compound  symmetry  system  method  remark  result
adsorbed copper atom on the Al/Cu-terminated (100) facet of CuAl in the C2/m structure  -  cut: ideal, termination: lowest energy, cell angle β: 125°  r2SCAN  this method missed its lab check on pure metals' adatoms; a lower form of the defect may exist; this ideal face wouldn't be stable in equilibrium  energy barrier to migration parallel to [0-10] 0.21 eV; Arrhenius activation energy for diffusion (formation + migration) in direction [0-10], stoichiometric material at 300 °C 1.06 eV
a-SiO2 slab with 4.1 surface OH per nm²  -  MoO2Cl2 adsorbed on a full inhibitor layer of butyl(dimethylamino)dimethylsilane (bound by SiMe2(nBu)(NMe2) + H* → SiC6H15* + C2H7N; 2.1 per nm²), less one molecule per cell,, 1.45 nm² of surface per supercell  ωB97M-V//r²SCAN+rVV10  not checked against measurements; one patch of a glass that a learned potential made; the slab has a lower form  energy of molecular adsorption, with negative values meaning bound -0.67 eV
Zr(NMe2)4 adsorbed on β-Si3N4(0001) with 6.0 NH2 and 6.0 NH per nm²  -  undissociated, 0.67 molecules/nm²  ωB97M-V//r²SCAN+rVV10  not checked against measurements  adsorption energy E_ads (negative = exothermic) -0.98 eV
RuAl  Pm-3m  free-standing 0.84 nm thick (110) film, 4 atomic layers, 300 K, current along [001]  r2SCAN  not checked against measurements; magnetic here, unlike the bulk, perhaps spuriously; functionals differ widely on its moments  ballistic-limit G/W 11.8 G₀/nm; Sharvin conductance per unit area 1.09 ×10¹⁵ S/m²; ballistic conductance per unit area relative to bulk 0.856; conductivity relative to bulk at the same constant relaxation time 0.711; majority-spin fraction of the ballistic conductance 51 %
normal O site near the interface of an amorphous Al2O3 film on amorphous InGaZn4O7  -  2.6 Å into the amorphous InGaZn4O7 from interface 2, total charge +1, reaction: O-H → H on another O, sought towards the channel's middle  r2SCAN  one path at one site in one model; not checked against measurements  E_a,fwd 0.95 eV; reverse activation energy 0.81 eV; reaction energy 0.15 eV
dimerized Si(100) (2×1) with one Si-H bond on every dimer atom vs. a-SiO2 with [OH] = 4.1 nm⁻²  -  initial uptake of TiBr4 with no inhibitor, at 10 Pa precursor  transition-state theory on rev-vdW-DF2//r²SCAN+rVV10 (no better than guessing on published processes)  this method missed its lab check on sticking probabilities; first steps on ideal surfaces, not a film's selectivity; one patch of a glass that a learned potential made; the limits are for a further step that takes 1 s or no time; the reference surface relaxed to a lower form; the slab has a lower form; this approach missed its lab check on selectivity; uptake on SiO2 is rough  lower bound on log10 of the ratio of the uptake rate on H-terminated Si to that on SiO2 at 250 °C -12.8; lower bound on log10 of the ratio of the uptake rate on H-terminated Si to that on SiO2 at 400 °C -9.9; lower bound on log10 of the ratio of the uptake rate on H-terminated Si to that on SiO2 at 550 °C -8.0; upper limit at 250 °C of log10(uptake rate on H-terminated Si / uptake rate on SiO2) -7.6; upper limit at 400 °C of log10(uptake rate on H-terminated Si / uptake rate on SiO2) -5.8; upper limit at 550 °C of log10(uptake rate on H-terminated Si / uptake rate on SiO2) -4.7
D022 TaPd3  I4/mmm  (101) top surface, current in that plane and perpendicular to [010], single crystal with fully diffuse surfaces  r²SCAN + a Boltzmann size-effect model  not checked against measurements; its bulk resistivity comes from a calculation that missed its lab check  resistivity of a 5 nm wide square wire at 295 K 48.8 μΩ-cm; resistivity of a 10 nm wide square wire at 295 K 30.0 μΩ-cm; resistivity of a 20 nm wide square wire at 295 K 20.4 μΩ-cm
isolated neutral Nb–Tl diatomic system  -  most stable electronic state found, plus sign indicates excess positive charge on the Tl side  scalar-relativistic r²SCAN  -  μ(R = 0.35 Å) -1.15 D; μ(R = 0.4 Å) -3.81 D; μ(R = 0.45 Å) -1.43 D; μ(R = 0.5 Å) -3.22 D; μ(R = 0.6 Å) -5.08 D; μ(R = 0.7 Å) -5.98 D
hydroxylated m-ZrO2(-111) with 4.5 × 10¹⁴ bridging OH/cm²  -  reaction O-H* + Ru(tmm)(CO)3 → O-Ru(CO)3(tmm·H)* (Ru(tmm)(CO)3 = tricarbonyl(trimethylenemethane)ruthenium) at a full inhibitor layer of (dimethylamino)trimethylsilane (bound by SiMe3(NMe2) + H* → SiC3H9* + C2H7N; 3.0 per nm²), less one molecule per cell,, supercell area 1.33 nm², p_gas = 10 Pa  transition-state theory on ωB97M-V//r²SCAN+rVV10  not checked against measurements; with estimated vibrations  Arrhenius E_a of the reaction from the adsorbed state at 250 °C 1.52 eV; log10(k/s⁻¹) from the adsorbed state at 250 °C -1.5; log10(k_−1/s⁻¹) for the reverse step at 250 °C 6.3; log10 of the forward rate per site in s⁻¹ at 250 °C, ignoring the reverse reaction -6.7
bimolecular gas-phase abstraction step SiCl3 + NbBr5 → SiBrCl3 + NbBr4  -  -  ωB97X-D3(BJ)  -  first reactant's reacting Nb–Br bond length 2.45 Å; Mayer's bond order for the reacting niobium-bromine bond in the first-listed reactant 1.16; Hirshfeld atomic charge on niobium in reactant 1 0.61 e
monoclinic PdBi2  -  structure optimized with r2SCAN, axes chosen so that a > c > b  PBEsol  -  ρλ (constant λ, from direction-averaged σ) 17.5 ×10⁻¹⁶ Ω m²
gaseous AlCl2(Me-amd)⁻  -  doublet, anion of: dichloro(N,N'-dimethylacetamidinato)aluminium  ωB97X-D3(BJ)  the ion is at best metastable  central atom–ligand distance d(Al–Cl) 2.176 Å; central atom–ligand distance d(Al–N) 1.833 Å; angle Cl-Al-Cl 105 degrees; smallest ∠(Cl–Al–N) 118 degrees; θ_max(Cl–Al–N) 120 degrees; angle N-Al-N 75 degrees
TiNF3 on the N/Ti-terminated (100) surface of TiN  -  -  RPBE//rev-vdW-DF2  the same calculation in rev-vdW-DF2 missed its lab check  formation energy referenced to solid Ti and gas-phase HF, NH3 and H2 -5.27 eV
IrSi  Pnma, No. 62  0.2 at.% Ir-rich  RPBE + transition-state theory with r²SCAN vibrations  the same calculation in r2SCAN missed its lab check on diffusion in compounds; the perfect crystal would probably distort at 0 K; the crystal distorts easily, so it may depend on the cell; may not be converged with the cell's size; a lower path may exist  E_a of the net-transport (non-tracer) diffusivity of Si along b at 300 °C 1.07 eV; log10 of the mass-transport (non-tracer) diffusion coefficient of Si along the b axis in cm²/s at 100 °C -20.8; log10 of the mass-transport (non-tracer) diffusion coefficient of Si along the b axis in cm²/s at 300 °C -15.7; log10 of the mass-transport (non-tracer) diffusion coefficient of Si along the b axis in cm²/s at 400 °C -14.3
ordered Hf0.5Zr0.5O2  Pc, No. 7  fluorine substitutional on oxygen (F(O)), polar orthorhombic phase, Hf and Zr in alternate (001) planes, charge 0, spin 1/2, on the O site with 1 Hf and 2 Zr at a mean 2.11 Å, about C1 symmetry, nucleus: Zr with 6 O at 2.11 to 2.39 Å and 1 F at 2.20 Å, with the most spin  PBEsol on HSE06 geometries  -  Voronoi spin population of the atom 0.346 electrons
gas-phase reaction BEtCl2 → BEtCl + Cl  -  -  r²SCAN-D4//PBE0-D3(BJ)  not checked against measurements  ΔH_diss(298 K) of the bond 495.7 kJ/mol
the gas-phase dissociation CoMe(CO)2⁺ → CoMe(CO)⁺ + CO  -  -  ωB97M-V//ωB97X-D3(BJ)  not checked against measurements; unsure, as CCSD(T) disagrees; a ground state's spin is unsure  dissociation energy (T = 0 K) 0.96 eV
m-HfO2  -  phosphorus substitutional on oxygen (P(O)), O site, CN = 3 (Hf), d_avg = 2.08 Å, M = 0 μB (q = +7), 1 μB (q = +6)  DD-r²SCAN  it has rearranged away from the named sites; one charge is never the lowest (negative U); an unsure charge correction; such values missed their lab check  E(q = +7, R_eq of q = +6) − E(q = +7, R_eq of q = +7) 2.47 eV; Huang–Rhys S of the final charge state +7 after a vertical transition at the geometry of charge state +6 66; effective mode energy in charge state +7, one-dimensional +7/+6 configuration coordinate 35 meV; E(q = +6, R_eq of q = +7) − E(q = +6, R_eq of q = +6) 1.59 eV; Huang–Rhys S of the final charge state +6 after a vertical transition at the geometry of charge state +7 36; effective mode energy in charge state +6, one-dimensional +7/+6 configuration coordinate 41 meV
bare AlN(10-10)  -  band of the rock of CH3 bonded to N (the 4th highest in wavenumber of 4 such; one mode per cell) at the reacting site after the step SiMe3(NMe2) → SiMe3* + NMe2*, computational cell 0.9 nm² in area  rev-vdW-DF2  not checked against measurements; the product may have lower forms  infrared intensity I_⊥ (per cell, field perpendicular to the surface plane) 0.0 km/mol
α-Al2O3(0001) (hydroxylated, bridging OH: 15.3 nm⁻²)  -  band of the Mo-F stretch of F bonded to Mo (one mode per cell) at the reacting site after the step O-MoF5* + H2O → O-MoF4(OH)* + HF (earlier: MoF6 binds at O-H and loses F as HF), computational cell 1.4 nm² in area  PBEsol  such values missed their lab check in r2SCAN+rVV10; the product may have lower forms  harmonic normal-mode frequency 684 cm⁻¹
intact In–O bond near the amorphous Al2O3/amorphous In3GaZn2O8 interface  -  3.3 Å into the amorphous In3GaZn2O8 from interface 2, total charge 0, reaction: In-O + H2 → In-H + H-O  HISS  one path at one site in one model; the bonds that change differ from those named; an end point may not be fully relaxed; the path dips below its end; not checked against measurements  relative energy of the final state (zero: separated neutral site and H2 gas molecule) 0.56 eV
TiSi2  Fddd, No. 70  freestanding 1.07-nm-thick (001)-oriented thin film, axes chosen so that a < b < c, 5-atomic-layer slab, ordered fluorine overlayer on the upper surface, coverage 5.1 atoms nm⁻², 300 K, current in the [100] direction  RPBE on rescaled r²SCAN geometries  not checked against measurements  ballistic Landauer conductance per unit width at μ − E_F = -0.2 eV 6.83 G₀/nm; ballistic Landauer conductance per unit width at μ − E_F = -0.1 eV 5.95 G₀/nm; ballistic Landauer conductance per unit width at μ − E_F = +0.1 eV 5.94 G₀/nm; ballistic Landauer conductance per unit width at μ − E_F = +0.2 eV 7.03 G₀/nm
amorphous Ga-Zn oxide (Ga:Zn = 5:1)  -  Ga atom (neighbours O at 1.85, 1.85 and 1.91 Å; H at 1.55 Å; nearest metal Ga at 2.73 Å; 1.55 Å from the defect) at interstitial H (charge -1; as H on metal; nearest metals Ga at 1.5 Å, Ga at 2.0 Å, Ga at 3.2 Å, Zn at 3.3 Å and Ga at 3.6 Å)  HSE06 ΔSCF on r²SCAN geometries  not checked against measurements; a learned potential made the glass; usually not the lowest form at this charge; includes a lasting rearrangement of the glass; without the cell's charged background, about 0.2 eV higher per unit of positive charge  ΔBE(Ga 2p) relative to the Ga mean in the defect-free film -0.04 eV
amorphous In-Ga-Zn-O (In:Ga:Zn = 4:2:3)  -  O atom (bonded to 1 In and 2 Ga at 1.84 to 2.13 Å), quenched sample no. 6, free of defects  r²SCAN with semicore states  such values missed their lab check; a learned potential made the glass  ¹⁷O quadrupole coupling constant (C_Q) 5.89 MHz